Computed values

* a (110) superlattice of rock-salt MgO and BeO, 7 and 1 cation planes in turn, stress-free, space group Pm, pseudocubic axes a ≤ b: r²SCAN+rVV10 (remark: this method missed its lab check) fraction of the a-axis ionic permittivity due to the soft mode 0.12, soft-mode share of the b-axis lattice permittivity 0.12
* anatase TiO2 with 1 Pb for Ti and 2 Ta for Ti in 8 formula units, lowest arrangement found, stress-free, space group P2, the ideal anatase cell's axes a ≤ b: DFT (LDA) (remark: the same calculation in r2SCAN+rVV10 missed its lab check; functionals disagree on how polar it is; one mode may be slightly unstable) fraction of the a-axis ionic permittivity due to the soft mode 0.20, soft-mode share of the b-axis lattice permittivity 0.20
* cell of 16 MgO formula units in the NaCl structure with 1 Be substituting for Mg, (001)-oriented film under -1% biaxial strain, monoclinic Cm phase, pseudocubic axes with a ≤ b: r²SCAN+rVV10 (remark: this method missed its lab check; r2SCAN+rVV10 missed a lab check of how strain shifts anatase's soft mode) fraction of the a-axis ionic permittivity due to the soft mode 0.15, soft-mode share of the b-axis lattice permittivity 0.15